formula; case; theory; remark; result
Mg at the coincidence interface of Mo(001) with TiN(001); one solute atom per 0.79 nm², matched at 8:9 surface cells, rotated by 45°, TiN strained by -0.7% and -0.7%; r2SCAN; "not checked against measurements; an idealized interface, with no sites tried inside the TiN"; segregation energy from a substitutional site in bulk Mo (negative if bound) (most stable site) -0.78 eV
Zn at the bcc Mo Σ13 (510)[001] symmetric tilt boundary; most compressed Mo substitutional site, solute coverage 1/0.76 nm⁻²; r2SCAN; this method missed its lab check; segregation energy from a substitutional site in bulk Mo (negative if bound) -0.30 eV